{"compound": "HfTa3Cr8", "space_group": "P-4m2", "method": "r2SCAN-L", "formation energy [eV/atom]": -0.07}
{"compound": "ordered GaSe0.75S1.25", "space_group": "P1", "method": "DFT (LDA)", "remark": "doubtful: it includes the strain energy of another functional's geometry", "formation energy [eV/atom]": -0.47}
{"compound": "LaNbS4", "space_group": "I41/a", "method": "r2SCAN+D3(BJ)-ATM", "remark": "doubtful: it includes the strain energy of another functional's geometry", "formation energy [eV/atom]": -1.65}
{"compound": "ScAgTiS4", "space_group": "Imma", "method": "DFT (LDA)", "remark": "doubtful: it includes the strain energy of another functional's geometry", "formation energy [eV/atom]": -1.39}
{"compound": "CuInSTe", "space_group": "I212121", "method": "DFT-PBEsol", "formation energy [eV/atom]": -0.32}
{"compound": "KSO4", "space_group": "P-1", "method": "MACE-MPA-0 (machine-learned potential)", "remark": "doubtful: it relaxed to a cell whose proportions differ from the given one's by over 8%", "formation energy [eV/atom]": -1.66, "experiment": "formation enthalpy -1916.1 kJ/mol for K2S2O8, or -1.6549 eV/atom (298 K)"}
{"compound": "PtZn2", "space_group": "I4/mmm", "method": "SCAN", "formation energy [eV/atom]": -0.37}
{"compound": "CsRbMg2Sb2", "space_group": "P4mm", "method": "PBEsol+D3(BJ)", "remark": "doubtful: it includes the strain energy of another functional's geometry", "formation energy [eV/atom]": -0.59}
{"compound": "ScMoV4", "space_group": "F-43m", "method": "RPA@r2SCAN", "formation energy [eV/atom]": 0.12}
{"compound": "Hf3TeSe2H3I3", "space_group": "Cm", "method": "rVV10", "formation energy [eV/atom]": -0.96}
{"compound": "KHCl2", "space_group": "I4/mcm", "method": "DFT (r2SCAN)", "formation energy [eV/atom]": -1.44}
{"compound": "Ga2Al2N3Sb", "space_group": "Cmm2", "method": "DFT (LDA)", "formation energy [eV/atom]": -0.40}
{"compound": "MoAl", "space_group": "Pmma", "method": "DFT-PBEsol", "formation energy [eV/atom]": -0.11}
{"compound": "V4Au2CN", "space_group": "P-3m1", "method": "r2SCAN+SOC", "formation energy [eV/atom]": -0.63}
{"compound": "PdCuAsS", "space_group": "P4/nmm", "method": "DFT (r2SCAN)", "formation energy [eV/atom]": -0.12}
{"compound": "HfTiVN3", "space_group": "Imm2", "method": "PET-OMat-S (machine-learned potential)", "formation energy [eV/atom]": -1.52}
{"compound": "SrCoRuGe2", "space_group": "I-4m2", "method": "r2SCAN+rVV10", "formation energy [eV/atom]": -0.45}
{"compound": "Lu2SbTe", "space_group": "R3m", "method": "hybrid DFT (HSE06)", "formation energy [eV/atom]": -1.25}
{"compound": "AuAgBr6", "space_group": "P312", "method": "r2SCAN+SOC", "formation energy [eV/atom]": -0.26}
{"compound": "ordered Ag5Si0.5Ge0.5", "space_group": "Imm2", "method": "AM05", "remark": "doubtful: it includes the strain energy of another functional's geometry", "formation energy [eV/atom]": 0.05}
{"compound": "RuSi (ruthenium monosilicide)", "space_group": "Cmcm", "method": "optB88-vdW", "formation energy [eV/atom]": -0.02, "experiment": "RuSi (phase not stated): formation enthalpy -67 kJ/mol (298 K)"}
{"compound": "Al6P3AsSb2", "space_group": "P3m1", "method": "DFT (LDA)", "remark": "doubtful: it includes the strain energy of another functional's geometry", "formation energy [eV/atom]": -0.36}
{"compound": "TiMoPtCu", "space_group": "Pmmm", "method": "DFT-PBEsol", "formation energy [eV/atom]": -0.32}
{"compound": "MoSi3C4", "space_group": "P3m1", "method": "MS-PBEl", "remark": "doubtful: it includes the strain energy of another functional's geometry", "formation energy [eV/atom]": 0.05}